Calculated properties

Formula  Symmetry  System  Functional  Remark  Result
Ce4S4Te3  C2/m  -  r2SCAN+rVV10  the magnetic order is undecided  highest magnetic moment on any atom 1.00 Bohr magnetons; magnetic polarization J 0.00 T; energy advantage of parallel spin alignment over the best alternative arrangement -1 meV per magnetic atom
Ba2NiWO6  Fm-3m  (111) surface  r2SCAN+U  may be polar  surface energy per unit area 1.7 J m⁻²
magnesium cadmium oxide (Mg2CdO3)  P-3m1  V_O×, O-rich conditions  r²SCAN  -  formation energy E_f 4.4 eV
Sr2PdSn6  Cmce  -  r²SCAN  -  bulk modulus B0 51 GPa